Simulation summary

Hf2TiS6 (space group C2/m), sheet, 2 layers by PBE => valence band maximum below the vacuum level 6.13 eV
monoclinic Bi3 Sb1 Se1 Te5(010) (space group Cm), slab thickness = 6.5 Å by PBE (remark: doubtful: the cell's symmetry or starting geometry may have kept it from a lower structure) => valence band maximum below the vacuum level 4.74 eV
trigonal Mg3 S1 Se1 Te1(11-20) (space group P3m1), slab thickness = 8.6 Å by PBE => valence band maximum below the vacuum level 5.71 eV
ordered In0.5Ga0.5Te, nanosheet by PBE (remark: doubtful) => valence band maximum below the vacuum level 5.25 eV